Relaxed structures from a DFT study of a Si vacancy near the interface of Si3N4 on Si(001)

They can include metastable forms and reference structures, such as a clean host or a free molecule. Learned potentials proposed many of the starting structures, and made any amorphous part.

A periodic cell (H36N144Si325, net moment 2 μB), relaxed in HSE06:
505
Lattice="11.5491 11.5491 0 -11.5491 11.5491 0 0.5542 0.4135 28.1478" pbc="T T T"
Si -4.985 8.944 0.045
Si 6.556 8.944 0.028
N -4.677 15.082 0.033
N 6.871 15.08 0.039
N -0.133 5.013 0.117
N -4.992 10.63 0.136
N 6.546 10.63 0.118
N -0.136 16.559 0.111
H 0.096 5.987 0.267
H 0.085 17.537 0.25
N -7.502 15.495 0.467
N 4.045 15.491 0.467
N -7.393 11.771 0.588
N 4.154 11.768 0.572
Si -1.836 12.004 0.801
Si 9.707 11.998 0.803
Si -1.621 4.553 0.988
Si -1.823 8.471 0.964
Si -1.621 16.099 0.987
Si -1.836 20.016 0.964
Si 2.495 3.463 1.147
Si 2.492 15.011 1.145
Si -9.001 11.516 1.247
Si 2.548 11.518 1.236
Si -5.902 15.349 1.211
Si 5.645 15.348 1.214
Si 2.824 7.72 1.345
Si 2.825 19.27 1.348
Si -5.904 11.407 1.421
Si 5.641 11.407 1.409
Si -6.332 7.831 1.562
Si 5.217 7.83 1.554
Si -1.581 2.363 2.216
Si -1.579 13.914 2.218
Si 2.135 5.656 2.345
Si 2.131 17.205 2.344
Si -1.767 6.391 2.375
Si -1.774 17.938 2.373
Si -5.657 5.804 2.509
Si -1.908 10.203 2.483
Si 9.632 10.199 2.484
Si -5.657 17.353 2.506
Si -9.381 9.633 2.588
Si 2.171 9.636 2.581
Si -5.554 13.464 2.573
Si 5.994 13.46 2.571
Si -9.272 13.355 2.706
Si 2.275 13.353 2.703
Si -5.827 9.673 2.941
Si 5.719 9.675 2.931
Si 0.196 6.05 3.695
Si -3.511 13.707 3.718
Si 8.038 13.705 3.717
Si 0.19 17.601 3.694
Si 0.209 2.147 3.78
Si -3.667 6.047 3.765
Si 0.108 9.879 3.767
Si 0.208 13.697 3.782
Si -3.671 17.594 3.766
Si 0.1 21.424 3.768
Si 3.975 5.767 3.884
Si 3.973 17.313 3.883
Si -3.714 9.841 3.954
Si 7.826 9.844 3.954
Si -7.395 13.475 4.057
Si 4.152 13.474 4.053
Si -7.704 9.728 4.228
Si 3.846 9.731 4.225
Si -3.616 4.075 5.105
Si 0.19 4.105 5.103
Si 0.185 7.917 5.133
Si -3.616 15.624 5.109
Si 0.189 15.657 5.101
Si 0.167 19.464 5.139
Si 0.171 0.223 5.182
Si -3.682 7.875 5.238
Si 7.851 7.877 5.234
Si -3.65 11.817 5.215
Si 0.173 11.774 5.186
Si 7.897 11.818 5.219
Si 3.958 7.692 5.316
Si -7.495 15.473 5.298
Si 4.052 15.471 5.297
Si 3.955 19.237 5.312
Si -7.538 11.667 5.495
Si 4.012 11.67 5.493
Si -1.716 4.054 6.499
Si -1.717 7.836 6.54
Si -1.715 15.606 6.501
Si -1.747 19.388 6.543
Si 2.07 4.028 6.555
Si -5.61 7.825 6.587
Si 2.032 7.84 6.612
Si 5.936 7.832 6.599
Si -1.734 11.729 6.583
Si 9.816 11.73 6.584
Si -5.521 15.577 6.554
Si 2.067 15.575 6.555
Si 6.027 15.573 6.55
Si 2.025 19.382 6.603
Si -9.535 11.745 6.678
Si -5.526 11.727 6.676
Si 6.019 11.735 6.68
Si 2.019 11.753 6.682
Si -1.739 2.154 7.898
Si -5.569 5.92 7.949
Si -1.713 5.928 7.933
Si -1.725 9.758 7.908
Si -1.724 13.703 7.897
Si -1.746 17.48 7.937
Si -1.744 21.31 7.913
Si 2.042 2.148 7.972
Si 2.065 5.924 7.959
Si -5.566 9.742 7.954
Si -9.482 9.755 7.956
Si 2.077 9.768 7.963
Si 5.979 9.756 7.965
Si -5.562 13.691 7.966
Si 2.045 13.702 7.983
Si 5.982 13.695 7.976
Si -5.573 17.473 7.96
Si 2.054 17.47 7.953
Si 0.133 2.153 9.323
Si -3.643 5.931 9.295
Si 0.184 5.908 9.349
Si 4.02 5.948 9.284
Si -3.634 9.709 9.291
Si -7.525 9.756 9.274
Si 0.166 9.755 9.321
Si 4.027 9.779 9.293
Si 7.902 9.751 9.313
Si -7.534 13.691 9.272
Si -3.622 13.703 9.29
Si 0.141 13.702 9.34
Si 4.015 13.702 9.291
Si 7.916 13.702 9.308
Si -3.666 17.477 9.329
Si 0.157 17.468 9.328
Si 4.016 17.489 9.267
Si 0.152 21.269 9.313
Si -3.598 11.708 10.518
Si -7.525 11.714 10.555
Si 0.176 11.726 10.61
Si 4.025 11.734 10.592
Si 7.898 11.737 10.592
Si 11.677 11.707 10.553
Si 4.009 4.048 10.668
Si -3.656 4.063 10.714
Si -3.651 7.803 10.709
Si 0.168 7.832 10.706
Si 4.027 7.851 10.681
Si -3.684 15.583 10.74
Si 0.163 15.606 10.743
Si 4.006 15.615 10.68
Si -3.647 19.387 10.707
Si 0.167 19.356 10.728
Si 4.021 19.378 10.667
Si 0.199 4.027 10.766
Si -9.494 11.719 11.848
Si -5.529 11.716 11.798
Si -1.74 11.665 11.945
Si 2.106 11.765 11.945
Si 5.961 11.78 11.914
Si -5.611 7.796 12.045
Si 5.957 7.861 12.047
Si 9.804 11.671 11.953
Si 5.925 15.634 12.044
Si 2.164 4.018 12.125
Si -1.736 4.061 12.091
Si -1.74 7.777 12.097
Si 2.103 7.861 12.062
Si -5.665 15.564 12.074
Si -1.756 15.608 12.1
Si 2.114 15.634 12.091
Si -1.75 19.33 12.113
Si 2.117 19.36 12.077
Si -5.538 9.839 13.175
Si 2.075 21.395 13.237
Si -1.748 9.756 13.338
Si 2.077 9.868 13.315
Si 5.997 9.884 13.274
Si -9.369 13.521 13.336
Si -5.66 13.519 13.275
Si -1.747 13.589 13.266
Si 9.825 13.6 13.269
Si 5.899 13.679 13.319
Si 9.814 9.766 13.352
Si 2.148 13.662 13.351
Si 5.933 5.943 13.474
Si 2.107 5.964 13.514
Si 5.894 17.477 13.545
Si -1.73 5.908 13.591
Si -1.758 17.456 13.606
Si 2.133 17.497 13.585
Si -7.481 10.3 14.367
Si 4.053 10.134 14.541
Si -3.706 13.521 14.522
Si 7.875 13.561 14.538
Si 0.212 2.017 14.581
Si -3.694 9.723 14.641
Si -7.489 12.774 14.608
Si 0.176 13.574 14.589
Si 7.884 9.75 14.684
Si 0.162 9.784 14.7
Si 0.202 21.343 14.685
Si 4.035 6.249 14.824
Si 4.032 13.811 14.785
Si -3.725 5.842 14.912
Si -3.759 17.373 14.937
Si 0.237 5.928 14.984
Si 0.213 17.483 14.988
Si 4.025 17.63 15.073
Si 4.12 8.349 15.939
Si -7.435 8.503 15.908
Si -3.738 11.678 15.922
Si 0.091 11.726 16.013
Si 7.91 11.724 15.954
Si 11.756 11.734 16.008
Si 0.213 3.786 16.091
Si -3.772 7.868 16.126
Si 7.78 7.867 16.142
Si 4.028 11.901 16.129
Si -3.759 15.234 16.081
Si 0.139 15.341 16.097
Si 7.884 15.287 16.08
Si 0.287 7.986 16.235
Si 0.307 19.558 16.231
Si 3.993 15.432 16.562
Si -7.4 13.082 16.936
H -1.93 9.806 17.116
H 9.619 9.821 17.125
Si -1.725 3.159 17.296
Si -1.81 8.317 17.305
Si -1.884 12.204 17.27
Si 9.783 12.238 17.299
Si -1.794 14.681 17.282
Si -1.792 19.878 17.292
Si -5.648 8.539 17.426
Si 5.907 8.534 17.448
Si 2.348 8.681 17.384
Si 6.055 11.71 17.389
Si 1.991 11.796 17.394
Si 2.365 20.306 17.391
Si -5.483 11.7 17.516
Si -9.517 11.905 17.536
Si 6.174 14.775 17.645
Si 1.793 14.867 17.724
Si -5.312 14.458 17.751
Si 1.686 3.159 17.87
N -5.495 10.095 18.205
N 6.082 10.133 18.168
N 2.106 10.25 18.245
N -9.416 10.31 18.28
N 2.765 7.413 18.516
N 6.29 13.112 18.46
N 1.62 13.197 18.472
N 2.776 19.017 18.504
N 1.316 1.567 18.614
H -5.235 6.59 18.65
N -5.923 7.337 18.648
N -4.889 12.92 18.641
N 5.63 7.343 18.685
H 6.371 6.654 18.757
N -1.757 3.998 18.886
H 0.038 7.194 18.877
H 6.817 10.091 18.883
N -1.77 15.507 18.882
N -4.918 15.75 18.939
N 6.646 15.888 18.947
N 1.319 16.074 18.936
H 0.048 18.769 18.862
N 1.287 4.473 18.994
H -4.827 10.047 18.98
N 3.999 5.044 19.412
Si 4.168 6.781 19.372
N -0.414 9.884 19.441
Si -1.619 11.151 19.393
Si 9.913 11.158 19.447
N 4.005 16.651 19.419
Si 4.166 18.386 19.375
N -0.413 21.457 19.449
Si 1.361 7.329 19.521
Si 1.369 18.907 19.507
Si -1.727 8.716 19.622
Si -1.714 20.264 19.604
Si -3.332 4.073 19.688
Si -3.339 15.579 19.709
Si -0.257 4.227 19.813
Si 1.251 10.147 19.781
Si -0.234 15.783 19.754
Si 1.248 21.723 19.808
Si 0.783 12.916 20.041
N 8.73 10.046 20.086
N -2.791 10.077 20.132
Si 0.624 1.316 20.202
N -0.877 12.42 20.213
Si 6.412 13.254 20.221
Si -6.21 15.761 20.163
Si 5.356 15.853 20.181
Si 2.459 4.875 20.258
Si -5.026 13.178 20.342
Si 2.46 16.452 20.252
H -1.494 13.201 20.401
N 1.656 8.726 20.527
N 10.544 12.334 20.462
N 1.653 20.293 20.528
N 7.809 14.192 20.642
N 0.416 2.901 20.726
H 9.922 13.089 20.733
N -6.429 14.156 20.686
N -3.701 14.19 20.732
N 5.094 14.258 20.699
N 0.503 14.472 20.659
N 1.747 6.326 20.8
N 1.599 11.536 20.795
N 1.749 17.902 20.786
H 4.007 10.25 20.877
H -7.533 10.252 20.912
N -9.998 11.522 20.883
N -2.25 7.769 20.997
N -2.235 19.317 20.982
N -3.165 5.065 21.098
H -5.436 8.608 21.137
H 6.125 8.659 21.062
N -3.161 16.621 21.091
N 4.163 7.133 21.155
N 4.161 18.73 21.158
N -0.612 5.081 21.307
N -0.596 16.618 21.257
Si 2.593 7.708 21.51
N 5.995 12.123 21.506
Si 2.583 19.284 21.516
H -5.034 5.789 21.58
Si -3.19 9.221 21.609
Si 8.356 9.215 21.588
N -5.512 12.086 21.606
N -5.785 16.581 21.63
H -5.022 17.241 21.556
Si -1.962 6.165 21.702
N 6.63 9.232 21.733
N 5.774 16.655 21.652
Si -1.944 17.711 21.68
N 3.081 4.348 21.802
N -4.916 9.214 21.765
N 3.083 15.938 21.802
N -7.551 10.406 21.919
N 3.998 10.407 21.884
Si -0.286 15.05 22.049
Si -3.228 15.188 22.049
Si 8.276 15.165 22.02
Si -0.328 3.518 22.104
Si 4.29 5.667 22.187
Si 2.657 11.48 22.22
Si -6.665 13.312 22.183
Si 4.886 13.346 22.158
Si 4.28 17.26 22.198
Si -5.838 10.553 22.35
Si 5.709 10.583 22.29
Si -8.9 11.466 22.267
N -1.794 2.805 22.418
N -8.381 13.113 22.392
N 3.172 13.13 22.358
N -1.747 14.371 22.426
H 0.049 8.733 22.47
H 0.055 20.303 22.476
Si 2.497 3.098 22.847
H -0.53 11.585 22.813
H 11.02 11.581 22.819
Si 2.511 14.664 22.829
N -0.24 7.955 23.048
N -0.235 19.515 23.042
N 2.417 8.074 23.097
N 2.417 19.634 23.108
N 0.814 3.052 23.247
N -2.567 9.553 23.235
N 8.978 9.551 23.217
N 0.834 14.602 23.22
N -2.275 6.434 23.431
N -2.257 17.978 23.417
N -3.547 15.374 23.749
N 7.971 15.377 23.734
Si -1.726 8.095 23.832
N -9.45 10.838 23.836
N 2.095 10.844 23.791
N -0.656 11.543 23.822
N 10.892 11.537 23.828
N -6.11 13.57 23.837
N 5.441 13.578 23.817
Si -1.725 19.645 23.819
N 4.234 5.928 23.896
Si 1.115 7.424 23.926
N -3.318 12.504 23.888
N 8.221 12.502 23.874
Si -2.433 13.974 23.933
Si 9.084 13.982 23.935
N 4.225 17.501 23.908
Si 1.111 18.977 23.927
N -5.482 10.805 24.05
N 6.059 10.821 24.001
N 1.374 5.785 24.104
N 1.371 17.338 24.095
H 4.433 7.928 24.235
Si -2.314 11.089 24.195
Si 9.231 11.087 24.182
Si 2.667 9.253 24.294
H 4.428 19.47 24.272
Si 2.667 20.795 24.325
N 3.085 3.519 24.381
Si 6.586 12.427 24.449
N 3.094 15.079 24.367
Si -3.162 5.343 24.497
Si -4.957 12.423 24.465
H 0.615 16.826 24.539
Si -3.139 16.892 24.499
H 0.622 5.275 24.558
Si 2.843 5.194 24.745
N -7.252 8.826 24.711
N 4.299 8.83 24.68
Si 2.838 16.75 24.744
Si 0.808 11.549 24.77
Si 0.447 14.3 24.843
Si 0.797 23.092 24.79
Si 0.43 2.745 24.866
N -4.51 6.309 24.907
N -4.5 17.845 24.9
Si 5.5 5.634 25.014
Si 5.492 17.196 25.021
N -1.28 2.53 25.091
N -1.257 14.07 25.096
Si -7.083 14.335 25.081
Si 4.471 14.343 25.069
N 1.406 8.444 25.306
Si -5.991 9.759 25.325
Si 5.558 9.77 25.283
N 1.4 19.981 25.32
N 1.307 13.04 25.531
N -1.452 19.956 25.544
N 1.289 1.486 25.554
N -1.446 8.408 25.553
N -6.316 15.686 25.793
N 5.235 15.693 25.788
N 0.397 4.089 25.922
N -2.739 10.835 25.868
N 8.802 10.834 25.854
N 0.414 15.64 25.905
N -2.429 4.909 26.025
N -2.407 16.46 26.029
N 0.353 10.721 26.142
Si 0.12 9.047 26.249
N -4.973 12.551 26.208
N 6.575 12.553 26.191
N 0.34 22.262 26.157
Si -1.244 3.741 26.267
N -4.566 8.836 26.304
N 6.981 8.837 26.284
N -7.623 13.269 26.327
N 3.933 13.278 26.315
Si -1.224 15.288 26.265
Si 0.111 20.587 26.257
Si 6.766 7.071 26.449
Si -2.725 9.225 26.362
Si 8.819 9.225 26.35
N 2.818 5.333 26.488
Si -4.785 7.072 26.463
N 4.751 10.573 26.521
N 2.82 16.884 26.487
N 5.19 6.516 26.559
N -6.797 10.566 26.558
N 5.187 18.067 26.572
Si 2.316 13.266 26.941
H -7.522 10.037 27.02
H 4.03 10.036 26.979
Si -3.548 11.934 27.047
Si 7.999 11.931 27.034
Si -6.51 12.174 27.017
Si 5.04 12.175 27.001
Si -9.239 13.261 26.955
Si 4.444 5.061 27.069
Si 4.443 16.608 27.071
Si 1.427 4.57 27.171
Si 1.429 16.12 27.166
H -1.312 3.256 27.647
H -1.278 14.81 27.648
Si -2.964 5.091 27.694
N -3.77 6.583 27.715
Si -2.96 16.64 27.691
N -3.769 18.133 27.703
Si 0.45 11.079 27.82
Si 0.447 22.619 27.833
N 2.072 3.18 27.947
N -2.517 12.874 27.913
N 9.031 12.863 27.909
N 2.073 14.729 27.941
N 0.055 9.257 28.016
N -9.516 11.881 28.01
N 2.036 11.887 27.998
N 0.05 20.793 28.025
H -3.171 7.316 28.083
H 2.998 8.318 28.064
N -2.703 8.993 28.068
N 8.839 8.996 28.058
H -3.781 14.53 28.127
H 7.764 14.527 28.129
H -3.173 18.867 28.074
H 3 19.87 28.066
